Mg4Hf3Zr9C3N13 [R3m] was studied in r²SCAN, where its bulk modulus B equals 240 GPa.
Within r²SCAN, ScGaRh2O6 [R3] is found to have an average volume per atom of 10.7 Å³ per atom.